First-principles data

compound; symmetry; method; result
Ti6CoCu; I4/mmm, tetragonal; EAM (force field); "elastic modulus C44 80.10 GPa; Poisson's ratio νH in the Hill approximation 0.362; polycrystalline longitudinal sound velocity 5.523 km s⁻¹; polycrystalline shear wave velocity 2.565 km s⁻¹; Debye temperature from elastic wave velocities 340.4 K"
CsBrF; I4/mmm; SevenNet-l3i5 (machine-learned potential); "elastic modulus C44 3.87 GPa; Poisson's ratio νH in the Hill approximation 0.310; polycrystalline longitudinal sound velocity 2.307 km s⁻¹; polycrystalline shear wave velocity 1.211 km s⁻¹; Debye temperature from elastic wave velocities 125.7 K"
SbAlO3; R3m; r²SCAN; "elastic modulus C44 37.65 GPa; Poisson's ratio νH in the Hill approximation 0.296; polycrystalline longitudinal sound velocity 5.778 km s⁻¹; polycrystalline shear wave velocity 3.109 km s⁻¹; Debye temperature from elastic wave velocities 460.0 K"
Ni12Sn3Sb; P4/mmm, tetragonal; PET-OMat-S (machine-learned potential); "elastic modulus C44 89.28 GPa; Poisson's ratio νH in the Hill approximation 0.304"
FeNi2; I41/amd, tetragonal; EAM (force field); "elastic modulus C44 226.7 GPa; Poisson's ratio νH in the Hill approximation 0.275; polycrystalline longitudinal sound velocity 7.338 km s⁻¹; polycrystalline shear wave velocity 4.090 km s⁻¹; Debye temperature from elastic wave velocities 621.2 K"
ordered ZnW0.5Mo0.5N2; P-6m2, hexagonal; PET-OMat-S (machine-learned potential); "elastic modulus C44 17.25 GPa; Poisson's ratio νH in the Hill approximation 0.385; polycrystalline longitudinal sound velocity 6.095 km s⁻¹; polycrystalline shear wave velocity 2.640 km s⁻¹; Debye temperature from elastic wave velocities 411.1 K"
NbTi2SiC4; P3m1; PET-OMAD-S (machine-learned potential); "elastic modulus C44 54.25 GPa; Poisson's ratio νH in the Hill approximation 0.331; polycrystalline longitudinal sound velocity 7.785 km s⁻¹; polycrystalline shear wave velocity 3.912 km s⁻¹; Debye temperature from elastic wave velocities 562.4 K"
YV2Al4; I4/mmm, tetragonal; PET-OMat-S (machine-learned potential); "elastic modulus C44 70.31 GPa; Poisson's ratio νH in the Hill approximation 0.230; polycrystalline longitudinal sound velocity 6.788 km s⁻¹; polycrystalline shear wave velocity 4.019 km s⁻¹; Debye temperature from elastic wave velocities 516.7 K"
Ba2Zn7Al; P-4m2; PET-MAD-S 1.6 (machine-learned potential); "elastic modulus C44 30.40 GPa; Poisson's ratio νH in the Hill approximation 0.303"
RbLiSnCl6; P312; SevenNet-l3i5+D3(BJ) (machine-learned potential); "elastic modulus C44 9.09 GPa; Poisson's ratio νH in the Hill approximation 0.310; polycrystalline longitudinal sound velocity 3.083 km s⁻¹; polycrystalline shear wave velocity 1.619 km s⁻¹; Debye temperature from elastic wave velocities 175.4 K"
FeCo3Ni8; P-31m; MEAM (force field); "elastic modulus C44 78.39 GPa; Poisson's ratio νH in the Hill approximation 0.305; polycrystalline longitudinal sound velocity 6.051 km s⁻¹; polycrystalline shear wave velocity 3.204 km s⁻¹; Debye temperature from elastic wave velocities 478.1 K"
Ga4GeSb2Te; I-42m; PBEsol; "elastic modulus C44 38.37 GPa; Poisson's ratio νH in the Hill approximation 0.253; polycrystalline longitudinal sound velocity 4.092 km s⁻¹; polycrystalline shear wave velocity 2.354 km s⁻¹; Debye temperature from elastic wave velocities 258.1 K"
Ta2Rh2In; I4/mmm; PET-OMat-S (machine-learned potential); "elastic modulus C44 65.14 GPa; Poisson's ratio νH in the Hill approximation 0.372"
NiPtBi2; P-3m1, trigonal; PET-OMat-S (machine-learned potential); "elastic modulus C44 34.62 GPa; Poisson's ratio νH in the Hill approximation 0.349; polycrystalline longitudinal sound velocity 3.228 km s⁻¹; polycrystalline shear wave velocity 1.554 km s⁻¹; Debye temperature from elastic wave velocities 186.6 K"
Mg2Cd3S4Te; R3m; PET-OMat-S (machine-learned potential); "elastic modulus C44 12.85 GPa; Poisson's ratio νH in the Hill approximation 0.348; polycrystalline longitudinal sound velocity 4.191 km s⁻¹; polycrystalline shear wave velocity 2.021 km s⁻¹; Debye temperature from elastic wave velocities 225.5 K"
WRu5Si4; P4/mmm; MACE-MPA-0 (machine-learned potential); "elastic modulus C44 109.2 GPa; Poisson's ratio νH in the Hill approximation 0.316"
ordered Hg0.25Zn0.75S0.75Se0.25; R3m, rhombohedral; Stillinger-Weber (force field); "elastic modulus C44 23.78 GPa; Poisson's ratio νH in the Hill approximation 0.347; polycrystalline longitudinal sound velocity 4.683 km s⁻¹; polycrystalline shear wave velocity 2.265 km s⁻¹; Debye temperature from elastic wave velocities 271.4 K"
Pt3Cu4; R3m, rhombohedral; PET-OMat-S (machine-learned potential); "elastic modulus C44 48.99 GPa; Poisson's ratio νH in the Hill approximation 0.332; polycrystalline longitudinal sound velocity 4.344 km s⁻¹; polycrystalline shear wave velocity 2.181 km s⁻¹; Debye temperature from elastic wave velocities 304.4 K"
MnAlGe; I4mm; SevenNet-0 (machine-learned potential); "elastic modulus C44 70.05 GPa; Poisson's ratio νH in the Hill approximation 0.353; polycrystalline longitudinal sound velocity 5.401 km s⁻¹; polycrystalline shear wave velocity 2.574 km s⁻¹; Debye temperature from elastic wave velocities 362.6 K"
RuRh8; I4/mmm, tetragonal; PET-OMat-S (machine-learned potential); "elastic modulus C44 179.9 GPa; Poisson's ratio νH in the Hill approximation 0.253; polycrystalline longitudinal sound velocity 6.059 km s⁻¹; polycrystalline shear wave velocity 3.486 km s⁻¹; Debye temperature from elastic wave velocities 478.1 K"
TiRu4Ge3; I4/mmm, tetragonal; MACE-MPA-0 (machine-learned potential); "elastic modulus C44 93.45 GPa; Poisson's ratio νH in the Hill approximation 0.323; polycrystalline longitudinal sound velocity 6.396 km s⁻¹; polycrystalline shear wave velocity 3.268 km s⁻¹; Debye temperature from elastic wave velocities 452.8 K"
HfTa2NbC4; R3m, rhombohedral; PET-OMAD-S (machine-learned potential); "elastic modulus C44 204.4 GPa; Poisson's ratio νH in the Hill approximation 0.257; polycrystalline longitudinal sound velocity 6.274 km s⁻¹; polycrystalline shear wave velocity 3.586 km s⁻¹; Debye temperature from elastic wave velocities 529.5 K"
CoNiCu3; R3m, rhombohedral; EAM (force field); "elastic modulus C44 53.40 GPa; Poisson's ratio νH in the Hill approximation 0.297; polycrystalline longitudinal sound velocity 4.956 km s⁻¹; polycrystalline shear wave velocity 2.664 km s⁻¹; Debye temperature from elastic wave velocities 392.5 K"
W2Pd; P4/nmm; PET-OMat-S (machine-learned potential); "elastic modulus C44 90.98 GPa; Poisson's ratio νH in the Hill approximation 0.352; polycrystalline longitudinal sound velocity 4.650 km s⁻¹; polycrystalline shear wave velocity 2.220 km s⁻¹; Debye temperature from elastic wave velocities 296.3 K"
CsNaPo; P4/nmm, tetragonal; PET-MAD-S 1.6 (machine-learned potential); "elastic modulus C44 6.07 GPa; Poisson's ratio νH in the Hill approximation 0.279; polycrystalline longitudinal sound velocity 2.157 km s⁻¹; polycrystalline shear wave velocity 1.195 km s⁻¹; Debye temperature from elastic wave velocities 113.5 K"
KMgSbBr6; P312, trigonal; PET-OMat-S (machine-learned potential); "elastic modulus C44 4.38 GPa; maximum phonon frequency at Γ (simulation cell) 233.7 cm-1; Poisson's ratio νH in the Hill approximation 0.321; polycrystalline longitudinal sound velocity 2.370 km s⁻¹; polycrystalline shear wave velocity 1.218 km s⁻¹; Debye temperature from elastic wave velocities 122.4 K"
La2Ni2Sn; P4/mbm; PET-OMat-S (machine-learned potential); "elastic modulus C44 27.55 GPa; Poisson's ratio νH in the Hill approximation 0.360; polycrystalline longitudinal sound velocity 3.538 km s⁻¹; polycrystalline shear wave velocity 1.657 km s⁻¹; Debye temperature from elastic wave velocities 196.6 K"
NiAgCu5; I4mm, tetragonal; SevenNet-0 (machine-learned potential); "elastic modulus C44 54.86 GPa; Poisson's ratio νH in the Hill approximation 0.374; polycrystalline longitudinal sound velocity 4.506 km s⁻¹; polycrystalline shear wave velocity 2.019 km s⁻¹; Debye temperature from elastic wave velocities 291.8 K"
AuZn4Ga; P4/mmm, tetragonal; PET-OMat-S (machine-learned potential); "elastic modulus C44 37.46 GPa; Poisson's ratio νH in the Hill approximation 0.392"
SrCoAsO6; P312, trigonal; PET-OMat-S+D3(BJ) (machine-learned potential); "elastic modulus C44 44.84 GPa; Poisson's ratio νH in the Hill approximation 0.324; polycrystalline longitudinal sound velocity 5.879 km s⁻¹; polycrystalline shear wave velocity 2.998 km s⁻¹; Debye temperature from elastic wave velocities 430.6 K"
Ba2AgZn3Sb4; P-4m2, tetragonal; PET-OMat-S (machine-learned potential); "elastic modulus C44 22.09 GPa; Poisson's ratio νH in the Hill approximation 0.333"
CsSrCaO6I; R3, rhombohedral; SevenNet-0 (machine-learned potential); "elastic modulus C44 26.29 GPa; maximum phonon frequency at Γ (simulation cell) 651.6 cm-1; energy of mixing ΔE_mix (reference states: CsSr2O6I and CsCa2O6I, both in space group R3) -9.636 meV per atom; Poisson's ratio νH in the Hill approximation 0.319; polycrystalline longitudinal sound velocity 4.649 km s⁻¹; polycrystalline shear wave velocity 2.399 km s⁻¹"